According to DFT (r2SCAN), interstitial H near the interface of Al2O3 on Ge(001) (3.9 Å into the Ge from interface 1, the upper (001) face of Ge against Al2O3, bonded to 2 Ge at charge +1, bonded to 1 Ge at charge -1) (remark: one site in one model; the same calculation in HSE06 missed its lab check) has a transition level above valence band of Ge (+1/-1) of 0.14 eV. According to HISS, O interstitial near the Ge(001) interface with HfO$_{2}$ (0.5 Å into the Ge from interface 1, the upper (001) face of Ge against HfO2, bonded to 2 Ge at charge +2, bonded to 1 Ge + 1 Hf at charge -2) (remark: one site in one model; includes a wider rearrangement of the stack; not converged with the cell's size; the same calculation in HSE06 missed its lab check) has a transition level above valence band of Ge (+2/0) of 0.63 eV. According to DFT (r2SCAN), H interstitial near the Ge(001) interface with SiO$_{2}$ (distance to interface 2 = 2.4 Å, in a-SiO$_{2}$, CN(O) = 1 at q = +1, CN(H) = 1 at q = -1) (remark: one site in one model; one charge is only metastable; the defect moves or rebonds away from this site; its depth differs with its charge; the same calculation in HSE06 missed its lab check) has a transition level above valence band of Ge (+1/0) of 1.14 eV.